Calculated properties

a-SiO₂ surface at a coverage of 4.1 F nm⁻², etch step (*O)2SiF2 + CF4(g) → (*O)SiF3 + *OCF3 (CF4 breaking the Si-O back bond; once the site has reacted with 1 HF), cleavage of the 1.60 Å bond of the Si initially coordinated by F at 1.56 and 1.57 Å and O at 1.60 and 1.60 Å, cell area 1.45 nm²; HSE06-D3(BJ)//r²SCAN+rVV10 with a ωB97M-V cluster correction (remark: r2SCAN+rVV10 missed its lab check on barriers; one patch of a glass that a learned potential made; one site of one small amorphous model; the surface is metastable, as it has a lower form); ΔE‡ relative to the adsorbed reactants: 3.31 eV; transition state energy ETS referenced to the free reactants: 3.12 eV; back-reaction barrier: 3.34 eV; largest energy rise from any state to a later one on the reaction profile (overall barrier): 3.31 eV